Calculated properties

HfGeTe(100) surface [P4/nmm], 9.6 Å film | rev-vdW-DF2 (remark: doubtful: it includes the strain energy of another functional's geometry) | surface energy 1.33 J/m²
Si$_{2}$C$_{3}$ [Cm], C-site F (site 6 of 6), 1 in 30 | hybrid DFT (HSE06) | lattice constant a 10.14 Å | lattice constant b 3.028 Å | lattice constant c 7.356 Å | mean distance from the doped site to its 4 nearest neighbours 2.215 Å | change in volume per atom 2.340 %
CoPt$_{3}$(110) surface [P4/mmm], 7.7 Å film | DFT (r2SCAN) (remark: doubtful) | net magnetic moment 0.72 μB per atom
FePdNi$_{2}$B$_{2}$ [Fmm2] | DFT (PBEsol) | net magnetic moment 0.31 μB per atom
Mg$_{2}$Y$_{3}$In [P$\bar{3}$m1], In-site Cd, 16.7% Cd | hybrid DFT (HSE06) | density of states within about 0.4 eV of the Fermi level 0.650 states/eV per atom
RhAuCu$_{4}$ [F$\bar{4}$3m] | OFR2 | density of states within about 0.4 eV of the Fermi level 0.474 states/eV per atom
SrCa$_{2}$TeO$_{6}$ [R$\bar{3}$], O-site H, 1 in 18 | hybrid DFT (HSE06) | lattice constant a 5.938 Å | lattice constant c 14.32 Å | change in volume per atom 2.148 %
Cd$_{8}$S$_{6}$TeSe [Pm] | PET-MAD-S 1.6 (machine-learned potential) | bulk modulus 55 GPa
CuGe2As3 [Imm2], (010) surface, 17.7 Å film | WC | density of states within about 0.2 eV of the Fermi level 0.188 states/eV per atom
PdPbF$_{6}$ [R$\bar{3}$m] | hybrid DFT (HSE06) | theoretical smallest direct gap 3.948 eV
Pb$_{4}$Cd$_{3}$SnSe$_{8}$ [Pm], neutral missing Se atom (site 8 of 8), 32-atom cell | hybrid DFT (HSE06) | theoretical widest gap near the Fermi level 0.688 eV | theoretical gap between filled and empty levels 0.688 eV
CsInF3 [R-3], O substituting for F, 1 in 18 | hybrid DFT (HSE06) (remark: doubtful: the k-mesh, or the interpolation on it, may be too coarse) | theoretical widest gap near the Fermi level 0.919 eV | net spin moment of the cell 0.500 μB | largest spin moment on one atom 0.251 μB
TiAu$_{3}$Zn$_{3}$ [R$\bar{3}$] | MACE-MPA-0 (machine-learned potential) | formation energy -0.20 eV per atom
Ag2ZnSnS3Te [P1], Bi substituting for Te, 1 in 5 | hybrid DFT (HSE06) (remark: doubtful) | theoretical widest gap near the Fermi level 0.608 eV
CuNiO$_{2}$, (100)-oriented slab, about 7 Å thick (on the ordered crystal's own axes) | BEEF-vdW | net magnetic moment 0.25 μB per atom
Rh$_{2}$CoSn [I4/mmm] | MS1 | theoretical band gap 0.00 eV